GGA-PBEsol gives ordered In0.75Ga0.25P (Amm2) a volume per atom of 24.0 Å^3/atom.
GGA-PBEsol gives praseodymium cuprate (Pr2CuO4) (I4/mmm) (-1% uniaxial strain along [100]) a net magnetic moment μ of 0.50 μB per atom.